crystal & symmetry & system & functional & remark & result \\
\hline
GeSi3 & P-4m2 & Gd on Ge's site, an ordered alloy & DD-RSH-CAM & may be too deep; this method missed its lab check; 4f levels left out & trap level Et − Ev (0/-) 0.40 eV; trap depth Ec − Et (0/-) 0.50 eV \\
amorphous HfO2 with an unpassivated surface & - & reaction Hf* + 4 CH3COOH(g) → Hf vacancy holding 4 H + Hf(CH3COO)4(g) at a top Hf atom (originally bonded to 5 O), 1.19 nm^2 surface supercell & r²SCAN+rVV10 & this method missed its lab check on which materials etch; one patch of a glass that a learned potential made & overall reaction energy per atom removed -3.72 eV \\
gas-phase ion-pair formation e⁻ + SiF3(NHMe) → SiF2(NHMe)⁺ + F⁻ + e⁻ & - & - & PBE0-D3(BJ)//ωB97X-D3(BJ) & not checked against measurements & Eth (thermochemical, 0 K) 10.90 eV \\
gaseous RuO2I & - & name: iododioxoruthenium & ωB97X-D3(BJ) & - & ZPVE 0.182 eV \\
H2S adsorbed on graphite(0001) & - & non-dissociative adsorption, θ = 0.77 nm⁻² & r²SCAN+rVV10 & - & slab deformation energy 0.00 eV; adsorbate strain energy (distortion/interaction analysis) 0.00 eV; interaction term of the adsorption energy, with adsorbate and surface in their deformed geometries -0.19 eV; change in nonlocal dispersion energy on adsorption -0.12 eV; change in zero-point energy upon adsorption 0.03 eV; highest harmonic ν̃ of the adsorbate 2701 cm^-1 \\
amorphous InGaZnO4 (cooled at 270 K/ps) & - & Zn atom (bonded to 4 O; 3.18 Å from the defect) at interstitial H (charge -1; as H on metal; nearest metals Zn at 1.6 Å, Zn at 1.8 Å, In at 2.7 Å, Zn at 3.2 Å and Zn at 3.6 Å) & DFT-r2SCAN & such values missed their lab check; a learned potential made the glass; the structure isn't a minimum in HSE06; usually not the lowest form at this charge & ⁶⁷Zn quadrupolar coupling constant C_Q 27.3 MHz; asymmetry parameter of the nuclear quadrupole interaction 0.47 \\
hexagonal wurtzite Al0.67Sc0.33N with a cation-site Zn fraction of 2.08% and an anion-site O fraction of 2.08% & - & fully relaxed, single Al31Sc16ZnN47O SQS, single domain & DFT-r2SCAN & not checked against measurements & piezoelectric stress coefficient e33 2.65 C/m²; piezoelectric stress coefficient e31 -0.73 C/m²; piezoelectric stress coefficient e15 -0.25 C/m²; e31,eff of a substrate-clamped thin film -2.46 C/m² \\
AlH(CH3)I adsorbate on the aluminum-terminated (001) face of θ-CuAl2 & - & - & detailed balance with unit sticking on RPBE//rev-vdW-DF2 & the same calculation in rev-vdW-DF2 missed its lab check on binding energies & log10(kd/s⁻¹) for desorption at 200 °C 5.0; log10(kd/s⁻¹) for desorption at 300 °C 7.1; log10(kd/s⁻¹) for desorption at 400 °C 8.6 \\
gas-phase dissociation Ge(CH2tBu)Cl3⁻ → GeCl3 + CH2tBu⁻ & - & - & ωB97M-V//ωB97X-D3(BJ) & not checked against measurements & E_diss at 0 K 4.42 eV \\
2H-tungsten diselenide & - & N replacing Se paired with a Se vacancy defect (NSe–VSe), 2H polytype, at the measured lattice, charge -1, atom: W with 1 N at 1.99 Å and 4 Se at 2.52 to 2.54 Å, 2.0 Å from the defect & HSE06 ΔSCF on r²SCAN geometries & such values missed their lab check, which had only other elements; the ground state's spin is unsure & W 4f core-level binding energy shift from the defect-free crystal -0.22 eV \\
amorphous In-Ga-Zn oxide (In:Ga:Zn = 1:1:2) & - & Zn atom (bonded to 5 O at 1.97 to 2.29 Å), defect-free, quenched sample 6 & r²SCAN with semicore states & such values missed their lab check; a learned potential made the glass & ⁶⁷Zn quadrupolar coupling constant C_Q 32.1 MHz \\
the gas-phase dissociation Zr(NMe2)4 → Zr(NMe2)3 + NMe2 & - & - & B2GP-PLYP-D3(BJ)//ωB97X-D3(BJ) & not checked against measurements & BDE at 0 K 3.88 eV \\
clean Si(001)-2×1 & - & reaction Ga(C2H5)3(g) → Ga(C2H5)2* + C2H5* (dissociative adsorption; the two halves go to facing atoms of two dimer rows) at whichever two nearby dimer atoms give the lowest path (bare Si and bare Si), 2.36 nm² cell & r²SCAN+rVV10 & not checked against measurements & E_ads before reaction (negative = bound) -1.19 eV; reaction energy for the lowest-energy site found, from separated reactants to product -3.28 eV \\
freestanding (010)-oriented monoclinic Hf0.5Zr0.5O2 (P21/c) thin film with a thickness of 6 cation layers & - & cations ordered in alternating Hf and Zr planes, 1 H2O per surface, in-plane cell area 27 Å² & r²SCAN+rVV10 & not checked against measurements; sensitive to the arrangement of H & average M–O_2c bond length at the lower-vacuum-level surface 2.03 Å; average Bader charge of O bonded to 2 cations at the surface with the lower vacuum level -1.26 e; average M–O_3c bond length at the lower-vacuum-level surface 2.13 Å; average Bader charge of O bonded to 3 cations at the surface with the lower vacuum level -1.32 e; mean bond length of OH with 2 nearest-neighbour cations at the face of lower vacuum energy 2.16 Å; mean QTAIM charge of OH bonded to 2 cations at the surface with the lower vacuum energy level -0.68 e \\
bare Ru(0001) & - & (cyclopentadienyl)tris(dimethylamido)hafnium adsorbed on a full inhibitor layer of iodoethane (bound by EtI → C2H4* + I* + ½ H2; 2.5 per nm²), 1.57 nm² cell & optB88-vdW//r²SCAN+rVV10 & not checked against measurements & molecular adsorption energy, E(surface + molecule) − E(surface) − E(molecule) -1.00 eV \\
gas-phase reaction Co(EtCp)2 → Co(EtCp) + EtCp & - & - & RPBE//PBE0-D3(BJ) & not checked against measurements; a ground state's spin is unsure & enthalpy change for the reaction at 298 K 318.7 kJ/mol \\
Ti(HCl)(NH2)(ads) → Ti(NH2)(ads) + HCl(ads) on mixed-terminated (N/Ti) TiN(100) & - & - & rev-vdW-DF2 & this method missed its lab check; freeing the products takes more than this barrier; a reactant or product has no intact minimum & ETS − EIS, with the adsorbed reactant as initial state 0.43 eV \\
reaction intermediate of MoO2F2 + BH3 → MoH(O)2F + BH2F (ligand exchange, gas phase) & - & singlet, whose only reacting bonds are the old Mo-F and the new Mo-H, off the path & PW6B95-D3(BJ)//ωB97X-D3(BJ) & not checked against measurements & ΔH(298 K) relative to separated reactants -89.8 kJ/mol \\
a free-standing (0001) film of 4 cation layers cut from hexagonal (P-3m1) La2O3 & - & indexed on a 3.9 × 3.9 × 6.1 Å cell, in-plane lattice relaxed, with areas as cut, bare & HSE06 on r²SCAN+rVV10 geometries & not checked against measurements & γ_surf (mean of both faces) 0.6 J m-2; energy relative to the bulk hexagonal (P-3m1) phase 269.5 meV per cation; absolute vacuum-level difference between the two surfaces 0.01 eV \\
zinc-blende aluminum antimonide & - & Mg replacing Al (MgAl), using elemental reference phases for the atomic chemical potentials & r²SCAN+rVV10 with HSE06 band edges & not checked against measurements & defect formation energy at mid-gap -0.05 eV; most stable charge state with the Fermi level at midgap -1 e \\
CH2NH2* → CH2NH* + H* on the Al-terminated Al3Ta(110) surface & - & - & harmonic transition-state theory on RPBE//rev-vdW-DF2 & - & log10 of the forward rate coefficient in s⁻¹ at 200 °C 2.1; log10 of the forward rate coefficient in s⁻¹ at 300 °C 4.0; log10 of the forward rate coefficient in s⁻¹ at 400 °C 5.3; log10(k_rev/s⁻¹) at 300 °C, per site at unit coverages 10.5 \\
rutile tin dioxide & P42/mnm & C replacing O (CO) & DD-RSH-CAM & this charge state isn't settled & d_min(C–Sn), q = -1 2.08 Å; Δr(C) from the lattice site, q = -1 0.04 Å \\
gaseous Y(iPr-fmd)2⁻ & - & singlet, anion of: bis(N,N'-diisopropylformamidinato)yttrium & r²SCAN-D4//ωB97X-D3(BJ) & a ground state's spin is unsure; more diffuse functions might bind the anion more; the ion is at best metastable & singlet–triplet electronic energy gap (ET − ES) -0.10 eV \\
oxygen vacancy near the a-HfO2/a-In3GaZn2O8 interface & - & layer: amorphous In3GaZn2O8, distance from interface 2: 5.5 Å, bonded atoms: 1 Ga + 1 In + 1 Zn & DFT-HSE06 & one site in one model; shallow levels aren't counted; a nearby site is lower; a lower state of another sort isn't counted; a lower structure may be missing & stable charge state q for any EF in the a-In3GaZn2O8 gap 2 e \\
In2O3 with an amorphous structure & - & O atom (bonded to 3 In at 2.03 to 2.13 Å) (the 3rd highest in coupling of 3 such), quenched structure 4, no defects & LAK on r²SCAN geometries & such values missed their lab check; a learned potential made the glass & C_Q(¹⁷O) 3.30 MHz \\
gas-phase reaction [B(NCO)3]2 → 2 B(NCO)3 & - & - & ωB97M(2)//PBE0-D3(BJ) & not checked against measurements; the dimer is a loose pair & ΔH_diss at 298 K 17.2 kJ/mol \\
rutile TiO2 with 1 Al for Ti and 1 Ta for Ti in 8 formula units & - & lowest arrangement found, (110) film clamped to the lattice of MoO2, space group Cm, the ideal rutile cell's axes a ≤ b, single domain at 0 K and fixed strain & DFT (LDA) & the same calculation in r2SCAN+rVV10 missed its lab check; for one orientation of the dopants; the cell is polar, so this may be a frozen ferroelectric's response; undoped rutile TiO2 comes out much too soft & average static permittivity ⟨εs⟩ 60.0; static dielectric constant εs normal to the film plane 70.3; static dielectric constant ε0 in the a direction 55.0; zero-frequency dielectric constant for E ∥ b 55.0; static permittivity εc 70.1 \\
α-germanium selenide & Pnma & Zn replacing Ge (ZnGe) & DD-RSH-CAM & - & d_min(Zn–Se), q = 0 2.41 Å; Δr(Zn) from the lattice site, q = 0 0.77 Å; d_min(Zn–Se), q = -2 2.61 Å; Δr(Zn) from the lattice site, q = -2 0.42 Å \\
amorphous Si3N4 (NH2: 4.3 nm⁻², NH: 4.3 nm⁻²) & - & surface Si atom (bonded to 4 N, and to N of the adsorbate; 1.7 Å below the adsorbate-free surface's top heavy atom) beside intact adsorbed NH3, areal coverage of 0.86 per square nanometer & r²SCAN+rVV10 & one small patch, and a learned potential made the glass; the surface is metastable, as it has a lower form & minimum Si–N bond length 1.76 Å; longest Si–N bond length 1.85 Å; r(Si_surf–N_ads) 2.05 Å \\
Ru vacancy on Ru/Si-terminated Pnma Ru2Si(010) & - & without surface reconstruction & r²SCAN + transition-state theory with r²SCAN vibrations & this method missed its lab check on pure metals' adatoms; a lower path may exist; may include the magnetism of the slab's underside; uses lower magnetic states in which it wasn't relaxed; this ideal face wouldn't be stable in equilibrium & log10 of the surface-defect hopping diffusivity in cm²/s at 300 °C, transverse to [100] -20.1; log10 of the surface diffusion coefficient for mass transport times layer thickness, δD_s in cm³/s, at 100 °C across [100] for the stoichiometric crystal -48.9; log10 of the surface diffusion coefficient for mass transport times layer thickness, δD_s in cm³/s, at 300 °C across [100] for the stoichiometric crystal -34.8; log10 of the surface diffusion coefficient for mass transport times layer thickness, δD_s in cm³/s, at 400 °C across [100] for the stoichiometric crystal -31.0 \\
gas-phase reaction Al(CH3)F2 → AlF + CH3F & - & - & CCSD(T)//PBE0-D3(BJ) & not checked against measurements & enthalpy change for the reaction at 298 K 337.7 kJ/mol \\
[Zr(C4H4O6)(H2O)6]2+ in water & - & square antiprismatic, singlet, ligand bound by 1 alcohol O and 1 carboxyl O, protonated at alcohol O and carboxyl O; ligand, in any protonation state: L-tartrate & B3LYP-D4/C-PCM with no outer waters & - & harmonic wavenumber of the highest-frequency mode 3828 cm^-1 \\